Computed values

At the r²SCAN shifted to the HSE06 gap + SOC level, TlMgBr2Cl (space group P4/mmm, No. 123) shows an energy at which direct absorption first reaches 1 per micrometre of 4.10 eV, a calculated excess of the optical onset over the energy gap of 0.14 eV, an energy at which direct absorption first reaches 10 per micrometre of 4.64 eV, an optical absorption coefficient for vertical transitions at a wavelength of 589 nm of 0.00 per μm and a maximum theoretical PV efficiency for a 0.5-micrometer-thick absorber (direct absorption only) of 0.0 %.
At the r²SCAN shifted to the HSE06 gap level, CsRb2AsF6 (space group P2_1/c, No. 14) shows an energy at which direct absorption first reaches 1 per micrometre of 5.88 eV, a calculated excess of the optical onset over the energy gap of 0.02 eV, an energy at which direct absorption first reaches 10 per micrometre of 5.93 eV, an optical absorption coefficient for vertical transitions at a wavelength of 589 nm of 0.00 per μm and a maximum theoretical PV efficiency for a 0.5-micrometer-thick absorber (direct absorption only) of 0.0 %.
At the r²SCAN+U shifted to the HSE06 gap level, Cu2CoCl4 (space group I-42m, No. 121) shows an energy at which direct absorption first reaches 1 per micrometre of 3.12 eV, a calculated excess of the optical onset over the energy gap of 0.07 eV, an energy at which direct absorption first reaches 10 per micrometre of 3.18 eV, an optical absorption coefficient for vertical transitions at a wavelength of 589 nm of 0.00 per μm and a maximum theoretical PV efficiency for a 0.5-micrometer-thick absorber (direct absorption only) of 3.3 %.
According to r²SCAN+rVV10 shifted to the HSE06 gap, NaSn(C2O4)F·H2O (space group P-1, No. 2) has an energy at which direct absorption first reaches 1 per micrometre of 3.95 eV, a calculated excess of the optical onset over the energy gap of 0.04 eV, an energy at which direct absorption first reaches 10 per micrometre of 4.43 eV, an optical absorption coefficient for vertical transitions at a wavelength of 589 nm of 0.00 per μm and a maximum theoretical PV efficiency for a 0.5-micrometer-thick absorber (direct absorption only) of 0.0 %.
At the r²SCAN+rVV10 shifted to the HSE06 gap level, CsSrTaS4 (space group P2_1/m, No. 11) shows an energy at which direct absorption first reaches 1 per micrometre of 3.78 eV, a calculated excess of the optical onset over the energy gap of 0.27 eV, an energy at which direct absorption first reaches 10 per micrometre of 3.95 eV, an optical absorption coefficient for vertical transitions at a wavelength of 589 nm of 0.00 per μm and a maximum theoretical PV efficiency for a 0.5-micrometer-thick absorber (direct absorption only) of 0.4 %.
At the r²SCAN shifted to the HSE06 gap level, K2TlGaF6 (space group R-3) shows an energy at which direct absorption first reaches 1 per micrometre of 6.18 eV, a calculated excess of the optical onset over the energy gap of 0.28 eV, an energy at which direct absorption first reaches 10 per micrometre of 6.27 eV, an optical absorption coefficient for vertical transitions at a wavelength of 589 nm of 0.00 per μm and a maximum theoretical PV efficiency for a 0.5-micrometer-thick absorber (direct absorption only) of 0.0 %.
According to r²SCAN shifted to the HSE06 gap, NaLiB4O7 (space group Fdd2, No. 43) has an energy at which direct absorption first reaches 1 per micrometre of 8.29 eV, a calculated excess of the optical onset over the energy gap of 0.42 eV, an energy at which direct absorption first reaches 10 per micrometre of 9.18 eV, an optical absorption coefficient for vertical transitions at a wavelength of 589 nm of 0.00 per μm and a maximum theoretical PV efficiency for a 0.5-micrometer-thick absorber (direct absorption only) of 0.0 %.
At the r²SCAN+rVV10 shifted to the HSE06 gap level, C9H12O8Zn (space group P-1, No. 2) shows an energy at which direct absorption first reaches 1 per micrometre of 4.09 eV, a calculated excess of the optical onset over the energy gap of 0.48 eV, an energy at which direct absorption first reaches 10 per micrometre of 4.16 eV, an optical absorption coefficient for vertical transitions at a wavelength of 589 nm of 0.00 per μm and a maximum theoretical PV efficiency for a 0.5-micrometer-thick absorber (direct absorption only) of 0.3 %.
At the r²SCAN+rVV10 shifted to the HSE06 gap level, Cs2HfSeS2 (space group Cmcm, No. 63) shows an energy at which direct absorption first reaches 1 per micrometre of 2.84 eV, a calculated excess of the optical onset over the energy gap of 0.05 eV, an energy at which direct absorption first reaches 10 per micrometre of 3.06 eV, an optical absorption coefficient for vertical transitions at a wavelength of 589 nm of 0.00 per μm and a maximum theoretical PV efficiency for a 0.5-micrometer-thick absorber (direct absorption only) of 6.5 %.
According to r²SCAN shifted to the HSE06 gap, Li5CoH8 (space group Cmmm) has an energy at which direct absorption first reaches 1 per micrometre of 4.57 eV, a calculated excess of the optical onset over the energy gap of 0.99 eV, an energy at which direct absorption first reaches 10 per micrometre of 5.35 eV, an optical absorption coefficient for vertical transitions at a wavelength of 589 nm of 0.00 per μm and a maximum theoretical PV efficiency for a 0.5-micrometer-thick absorber (direct absorption only) of 0.0 %.
At the r²SCAN shifted to the HSE06 gap level, Sr2Bi3V3O14 (space group P-1) shows an energy at which direct absorption first reaches 1 per micrometre of 4.30 eV, a calculated excess of the optical onset over the energy gap of 0.13 eV, an energy at which direct absorption first reaches 10 per micrometre of 4.49 eV, an optical absorption coefficient for vertical transitions at a wavelength of 589 nm of 0.00 per μm and a maximum theoretical PV efficiency for a 0.5-micrometer-thick absorber (direct absorption only) of 0.0 %.
At the r²SCAN shifted to the HSE06 gap level, Ba3Bi2F12 (space group P1, No. 1) shows an energy at which direct absorption first reaches 1 per micrometre of 6.77 eV, a calculated excess of the optical onset over the energy gap of 0.00 eV, an energy at which direct absorption first reaches 10 per micrometre of 6.95 eV, an optical absorption coefficient for vertical transitions at a wavelength of 589 nm of 0.00 per μm and a maximum theoretical PV efficiency for a 0.5-micrometer-thick absorber (direct absorption only) of 0.0 %.
According to r²SCAN shifted to the HSE06 gap, Sr6Al7O16F (space group I-42d, No. 122) has an energy at which direct absorption first reaches 1 per micrometre of 5.61 eV, a calculated excess of the optical onset over the energy gap of 0.35 eV, an energy at which direct absorption first reaches 10 per micrometre of 6.47 eV, an optical absorption coefficient for vertical transitions at a wavelength of 589 nm of 0.00 per μm and a maximum theoretical PV efficiency for a 0.5-micrometer-thick absorber (direct absorption only) of 0.0 %.
According to r²SCAN shifted to the HSE06 gap, Na2SnTeO6 (space group P21/c) has an energy at which direct absorption first reaches 1 per micrometre of 3.71 eV, a calculated excess of the optical onset over the energy gap of 0.71 eV, an energy at which direct absorption first reaches 10 per micrometre of 4.03 eV, an optical absorption coefficient for vertical transitions at a wavelength of 589 nm of 0.00 per μm and a maximum theoretical PV efficiency for a 0.5-micrometer-thick absorber (direct absorption only) of 0.7 %.
At the r²SCAN shifted to the HSE06 gap level, BaHg2F6 (space group P-31m, No. 162) shows an energy at which direct absorption first reaches 1 per micrometre of 4.80 eV, a calculated excess of the optical onset over the energy gap of 0.66 eV, an energy at which direct absorption first reaches 10 per micrometre of 6.21 eV, an optical absorption coefficient for vertical transitions at a wavelength of 589 nm of 0.00 per μm and a maximum theoretical PV efficiency for a 0.5-micrometer-thick absorber (direct absorption only) of 0.0 %.
At the r²SCAN shifted to the HSE06 gap level, LiGdP4O12 (space group C2/c, No. 15) shows an energy at which direct absorption first reaches 1 per micrometre of 8.12 eV, a calculated excess of the optical onset over the energy gap of 0.04 eV, an energy at which direct absorption first reaches 10 per micrometre of 10.09 eV, an optical absorption coefficient for vertical transitions at a wavelength of 589 nm of 0.00 per μm and a maximum theoretical PV efficiency for a 0.5-micrometer-thick absorber (direct absorption only) of 0.0 %.
At the r²SCAN+rVV10 shifted to the HSE06 gap level, Gd(OH)2Cl (space group Pnma, No. 62) shows an energy at which direct absorption first reaches 1 per micrometre of 6.31 eV, a calculated excess of the optical onset over the energy gap of 0.19 eV, an energy at which direct absorption first reaches 10 per micrometre of 6.72 eV, an optical absorption coefficient for vertical transitions at a wavelength of 589 nm of 0.00 per μm and a maximum theoretical PV efficiency for a 0.5-micrometer-thick absorber (direct absorption only) of 0.0 %.
According to r²SCAN+U+rVV10 shifted to the HSE06 gap, K3NaFeCl6 (space group C2/c) has an energy at which direct absorption first reaches 1 per micrometre of 5.25 eV, a calculated excess of the optical onset over the energy gap of 1.33 eV, an energy at which direct absorption first reaches 10 per micrometre of 5.53 eV, an optical absorption coefficient for vertical transitions at a wavelength of 589 nm of 0.00 per μm and a maximum theoretical PV efficiency for a 0.5-micrometer-thick absorber (direct absorption only) of 0.0 %.
According to r²SCAN shifted to the HSE06 gap, Hg2Mo2O7 (space group P2/c) has an energy at which direct absorption first reaches 1 per micrometre of 3.37 eV, a calculated excess of the optical onset over the energy gap of 0.20 eV, an energy at which direct absorption first reaches 10 per micrometre of 3.65 eV, an optical absorption coefficient for vertical transitions at a wavelength of 589 nm of 0.00 per μm and a maximum theoretical PV efficiency for a 0.5-micrometer-thick absorber (direct absorption only) of 1.7 %.
At the r²SCAN+U shifted to the HSE06 gap level, Ba2YFeO5 (space group P2_1/c, No. 14) shows an energy at which direct absorption first reaches 1 per micrometre of 4.47 eV, a calculated excess of the optical onset over the energy gap of 0.08 eV, an energy at which direct absorption first reaches 10 per micrometre of 5.11 eV, an optical absorption coefficient for vertical transitions at a wavelength of 589 nm of 0.00 per μm and a maximum theoretical PV efficiency for a 0.5-micrometer-thick absorber (direct absorption only) of 0.0 %.
According to r²SCAN shifted to the HSE06 gap, Ga2SbS4 (space group P4/nnc, No. 126) has an energy at which direct absorption first reaches 1 per micrometre of 3.17 eV, a calculated excess of the optical onset over the energy gap of 0.18 eV, an energy at which direct absorption first reaches 10 per micrometre of 3.22 eV, an optical absorption coefficient for vertical transitions at a wavelength of 589 nm of 0.00 per μm and a maximum theoretical PV efficiency for a 0.5-micrometer-thick absorber (direct absorption only) of 2.8 %.
At the r²SCAN shifted to the HSE06 gap level, Rb2LiVO4 (space group Cmc2_1, No. 36) shows an energy at which direct absorption first reaches 1 per micrometre of 5.68 eV, a calculated excess of the optical onset over the energy gap of 0.06 eV, an energy at which direct absorption first reaches 10 per micrometre of 5.77 eV, an optical absorption coefficient for vertical transitions at a wavelength of 589 nm of 0.00 per μm and a maximum theoretical PV efficiency for a 0.5-micrometer-thick absorber (direct absorption only) of 0.0 %.
At the r²SCAN shifted to the HSE06 gap level, Na2USiO6 (space group P4_2/m, No. 84) shows an energy at which direct absorption first reaches 1 per micrometre of 4.26 eV, a calculated excess of the optical onset over the energy gap of 0.08 eV, an energy at which direct absorption first reaches 10 per micrometre of 5.01 eV, an optical absorption coefficient for vertical transitions at a wavelength of 589 nm of 0.00 per μm and a maximum theoretical PV efficiency for a 0.5-micrometer-thick absorber (direct absorption only) of 0.0 %.
At the r²SCAN+rVV10 shifted to the HSE06 gap level, C16H12Cl2O2S (space group P-1) shows an energy at which direct absorption first reaches 1 per micrometre of 3.51 eV, a calculated excess of the optical onset over the energy gap of 0.04 eV, an energy at which direct absorption first reaches 10 per micrometre of 3.52 eV, an optical absorption coefficient for vertical transitions at a wavelength of 589 nm of 0.00 per μm and a maximum theoretical PV efficiency for a 0.5-micrometer-thick absorber (direct absorption only) of 1.2 %.